Crystal; Space group; Case; Functional; Remark; Enthalpy of formation [eV per atom]
orthorhombic SrYLuH₈; Pmmm; 1/1 superlattice; DFT (LDA); doubtful: it includes the strain energy of another functional's geometry; -0.48
rhombohedral Sc₄SbAsS₂; R-3m; 2/2 superlattice; vdW-DF2; doubtful: it includes the strain energy of another functional's geometry; -1.53
tetragonal Y₃ZrIr₂Rh₂; P4/mmm; 4/4 superlattice; DFT (r2SCAN); -; -0.92
Ti6AlSn; P-6m2; 1 + 1 superlattice; DFT (LDA); doubtful: it includes the strain energy of another functional's geometry; -0.30